o-phase Hf0.5Zr0.5O2(100) on an amorphous SiO2 layer, Hf atom (bonded to 5 O at 1.94 to 2.16 Å; 2.3 Å from the defect's centre; 1.1 Å into the orthorhombic Hf0.5Zr0.5O2 from the interface) at an O vacancy (charge 0; 0.6 Å into the amorphous SiO2 from the interface) in a stack | HSE06 ΔSCF (remark: atoms' shifts narrowly missed their lab check; one small model of the interface; the alloy is an ordered stand-in; includes a wider rearrangement of the stack; the frozen core made Hf's shifts 21% too large in test molecules) | Hf 4f core-level binding energy shift, referenced to the mean line inside orthorhombic Hf0.5Zr0.5O2 without the defect: 0.11 eV
monoclinic HfO2(001) film on an amorphous SiO2 substrate, Hf atom (bonded to 5 O at 1.93 to 2.28 Å; 2.0 Å from the defect's centre; 1.2 Å into the monoclinic HfO2 from the interface) at an O vacancy (charge 0; 2.5 Å into the monoclinic HfO2 from the interface) in a stack | PBEsol ΔSCF on HSE06 geometries (remark: atoms' shifts narrowly missed their lab check; one small model of the interface; the frozen core made Hf's shifts 21% too large in test molecules) | defect-induced shift in the Hf 4f binding energy of the same atom: -0.52 eV | initial-state contribution to the Hf 4f core-level shift relative to the same atom without the defect: -0.10 eV | final-state contribution to the Hf 4f core-level shift relative to the same atom without the defect: -0.42 eV